First-principles data

1. an O dangling bond (backed by one Si) with F in place of the O near the interface of amorphous SiO2 on monolayer MoS2, 3.4 Å into the amorphous SiO2 from interface 2: r²SCAN+rVV10 (remark: one site in one model; not checked against measurements) passivation reaction energy (negative if exothermic) exchanging atoms with F2 molecules and O2 molecules (Fermi level at mid-gap of monolayer MoS2) -3.54 eV